Simulation summary

Calculations on antipolar orthorhombic Pbca Hf0.5Zr0.5O2 with a cerium cation fraction of 12.5% (polar-phase (001) in-plane lattice, ε_∥ = -2%, this phase in its lowest-energy epitaxial orientation, single quasirandom Hf14Zr14Ce4O64 supercell) with DFT-LDA (remark: not checked against measurements) yield a ΔE relative to the polar Pca2_1 film of -35.0 meV per formula unit.
With DFT-LDA, we obtain for Ba:Hf0.5Zr0.5O2 in the antipolar Pbca phase, 3.12 cation% Ba, with compensating V_O on 1.56% of O sites (polar-phase (001) in-plane lattice, ε_∥ = -3%, this phase in its lowest-energy epitaxial orientation, single quasirandom Zr16Hf15BaO63 supercell) (remark: not checked against measurements) a ΔE relative to the polar Pca2_1 film of -87.3 meV per formula unit.
With HSE06 on r2SCAN+rVV10 geometries, we obtain for Sr:Hf0.5Zr0.5O2 in the antipolar Pbca phase, 3.12 cation% Sr, with compensating V_O on 1.56% of O sites (polar-phase (001) in-plane lattice, ε_∥ = +1%, this phase in its lowest-energy epitaxial orientation, single quasirandom Zr16Hf15SrO63 supercell) (remark: not checked against measurements) a ΔE relative to the polar Pca2_1 film of -13.6 meV per formula unit.
Calculations on Ca:HfO2 in the antipolar Pbca phase, 6.25 cation% Ca, with compensating V_O on 3.12% of O sites (polar-phase (001) in-plane lattice, ε_∥ = +2%, this phase in its lowest-energy epitaxial orientation, single quasirandom Hf30Ca2O62 supercell) with DFT (PBEsol) (remark: not checked against measurements) yield a ΔE relative to the polar Pca2_1 film of -32.4 meV per formula unit.